First-principles data

Task: estimate the r2SCAN+rVV10 result for Hf dopant on the Zr site at the 180° (100) domain wall in orthorhombic Pca2_1 Hf0.5Zr0.5O2 (with the tetragonal pattern kept and the polar layers in register, cations ordered in planes that alternate along c, charge 0, defect at (0.5, 0, 0.5) of the non-polar parent's cell, one defect per 51 Å² of wall, wall moving with oxygen staying in its cation tetrahedron) (remark: not checked against measurements; the fixed cell favours places midway through a step; depends on the cell's width).
Answer: energy barrier for the DW to step through the point defect, easy direction of motion 0.303 eV, activation energy for the domain wall to step through the defect (harder direction) 0.303 eV, overall migration barrier of the domain wall past the defect in the easier direction 0.303 eV and overall activation energy for the domain wall to cross the defect, harder direction 0.303 eV